First-principles data

wurtzite aluminum nitride, (Ca_{Al} + Hf_{Al}) complex, charge -1, spin 1/2, about C1 symmetry, nucleus: Al with 4 N at 1.87 to 1.90 Å, 5.33 Å from the atom with the most spin by DD-PBE0 on HSE06 geometries => ²⁷Al CQ 2.26 MHz, spin density integrated over the atom's Voronoi cell 0.009 electrons